Crystal & Space group & Theory & Result \\
\hline
Ba$_{3}$NbBi$_{3}$O & Pnma & r²SCANh & calculated band gap 1.25 eV \\
NaRuAlH$_{6}$ & F-43m & r2SCAN meta-GGA & D$_{calc}$ 3.21 g/cc; energy relative to the most stable decomposition products 215 meV/atom; cohesive energy per atom 2.84 eV/atom \\
Li$_{16}$Cu$_{8}$V$_{7}$O$_{28}$(PO$_{4}$) & P1 & r²SCAN+U & atomic volume 10.7 Å³ per atom \\
Ca$_{3}$Fe$_{2}$B$_{4}$C$_{4}$AsP & Aea2 & r2SCAN meta-GGA & formation enthalpy -0.52 eV/atom \\